{"compound": "Sr3MnSnO7", "space_group": "I4mm", "method": "r2SCAN+U", "m_e* [m_e]": 0.43}
{"compound": "TiWB2", "space_group": "Pmc21", "method": "r2SCAN meta-GGA", "remark": "metallic, and in good metals electrons carry most of the heat", "B/G ratio": 1.24, "speed of sound (longitudinal) [km s⁻¹]": 7.72, "shear wave velocity [km s⁻¹]": 4.81, "average speed of sound [km s⁻¹]": 5.30, "θ_Debye [K]": 727, "κ_ph,min [W/(m K)]": 2.0}
{"compound": "YAg2AsSe4", "space_group": "P2/m", "method": "r2SCAN shifted to the HSE06 gap", "calculated blueshift of the absorption onset from the bandgap [eV]": 0.72, "direct absorption onset at α = 10 μm⁻¹ [eV]": 1.85, "direct absorption coefficient at 589 nm [per μm]": 33, "ideal solar cell efficiency η (thickness L = 0.5 μm, direct absorption) [%]": 4.1}
{"compound": "K3Pb2NpSe6", "space_group": "C2/m", "method": "r2SCAN+rVV10", "Np–Se nearest-neighbor distance [Å]": 2.82, "Pb–Se nearest-neighbor distance [Å]": 3.03, "K–Se nearest-neighbor distance [Å]": 3.25}
{"compound": "BaGeSe3", "space_group": "Cmce", "method": "HSE06 hybrid DFT", "calculated smallest direct gap [eV]": 1.87, "calculated band-gap energy (incl. SOC) [eV]": 1.66}
{"compound": "BaHf2N3", "space_group": "Immm", "method": "r2SCAN meta-GGA", "N(E_F) with SOC [per eV per atom]": 0.26}
{"compound": "K3(BF4)F2", "space_group": "Cmc21", "method": "r2SCAN + spin-orbit coupling", "spin splitting ΔE_VB [meV]": 23, "energy separation of the spin-split conduction bands [meV]": 0.00}
{"compound": "Sc2CoIn", "space_group": "P4/mmm", "method": "r2SCAN meta-GGA", "reflectivity (450 nm) [%]": 50, "reflectivity (550 nm) [%]": 45, "reflectivity (633 nm) [%]": 44, "reflectivity (650 nm) [%]": 44}